Computed values

When SrCuN in Pnma, No. 62 is calculated with DFT-r2SCAN, the hole mass (along b) is 1.8 m_e, the hole mass (along a) is 2.5 m_e and the hole mass (along c) is 5.9 m_e.
When Ba<sub>2</sub>H<sub>3</sub>I in P-3m1, No. 164 is calculated with DFT-r2SCAN, the hole mass (in the ab plane) is 0.33 m_e and the hole mass (along c) is 36 m_e.